DFT results

Cu_6/TiN(111)-Ti (clean surface, Ti-terminated), most stable cluster geometry obtained, surface reaction not included | r²SCAN+rVV10 (remark: this method missed its lab check; a larger cell may hold a lower, longer shape; the slab's magnetism may be an artefact) | E_b/n relative to isolated adatoms (positive = attractive) 0.30 eV | formation energy per atom with respect to bulk metal 0.02 eV | average binding energy per atom of the supported cluster, free-atom reference (positive = bound) 4.12 eV | fragmentation energy, N → 4 + 2 atoms, both fragments adsorbed 0.48 eV | fragmentation energy, N → 3 + 3 atoms, both fragments adsorbed 0.37 eV
the reaction (Cp)* → cyclo[CCHCHCHCH]* + H* on Al/Ir-terminated IrAl(110) | harmonic transition-state theory on rev-vdW-DF2 (remark: this method missed its lab check on barriers) | log10 k_fwd (s⁻¹) at 200 °C 4.9 | log10 k_fwd (s⁻¹) at 300 °C 6.4 | log10 k_fwd (s⁻¹) at 400 °C 7.4 | common logarithm of the rate constant of the back reaction in s⁻¹ per site, at 300 °C and unit coverages 8.0